First-principles data

Compound	Space group	System	Method	Remark	Calculated maximum gap around the Fermi energy [eV]	Calculated HOMO-LUMO gap [eV]
Bi$_{3}$AsSe$_{3}$	No. 11	Te on the Se site ($\mathrm{Te_{Se}}$) (site 1 of 3), 1 out of 12	HISS	doubtful: the cells may differ in a second way, such as a distortion that only some of them made, so their differences needn't come from the stated change	0.938	0.938